{"compound": "MoCl4 adsorbed on Mo(110) precovered with 10.7 H per nm²", "system": "1.12 nm² cell", "method": "r2SCAN+rVV10//rev-vdW-DF2", "remark": "the same calculation in rev-vdW-DF2 missed its lab check on clean surfaces; it may split as it lands; an adsorbed state may be short-lived", "change in adsorption energy relative to the clean surface (positive = weaker binding) [eV]": 1.39}
{"compound": "HCl on Cl-precovered Ru(0001) (6.9 Cl/nm²)", "system": "slab area 1.02 × 10⁻¹⁴ cm² per cell", "method": "rev-vdW-DF2", "remark": "this method missed its lab check on clean surfaces; an adsorbed state may be short-lived; it binds differently on the clean surface", "change in adsorption energy relative to the clean surface (positive = weaker binding) [eV]": 0.18}